First-principles data

WC predicts that KMnBiCl6 (space group P312) (ferromagnetic) (remark: doubtful: it includes the strain energy of another functional's geometry) has a formation energy per atom of -1.27 eV per atom.
DFT-HSE06 gives K2NaZrOF5 (space group I4mm) a formation energy per atom of -3.25 eV per atom.
DFT-PBEsol predicts that TiPd2Cu4 (space group C2/m) has a formation energy per atom of -0.26 eV per atom.
PET-MAD-S 1.6 (machine-learned potential) gives V5Si (space group Cmmm) a formation energy per atom of -0.27 eV per atom.
DFT-r2SCAN gives Zr3Ta2AlC2 (space group P3m1) a formation energy per atom of -0.55 eV per atom.
DFT-PBEsol predicts that Hf2Ir2Co2InGa (space group P-4m2) has a formation energy per atom of -0.50 eV per atom.
SCAN+rVV10 gives WSbBi (space group I4/mmm) (remark: doubtful: it includes the strain energy of another functional's geometry) a formation energy per atom of 0.23 eV per atom.
DFT-PBEsol predicts that ZrFe2Sn (space group Fm-3m) has a formation energy per atom of -0.32 eV per atom.